Computed values

[r2SCAN] CoSi2 (Cmce): electron occupation of the 3d subshell per cobalt atom = 8.1, centroid of the occupied Co 3d PDOS (E_F = 0) = -2.30 eV, electron occupation of the 3p subshell per silicon atom = 2.8, centroid of the occupied Si 3p PDOS (E_F = 0) = -4.64 eV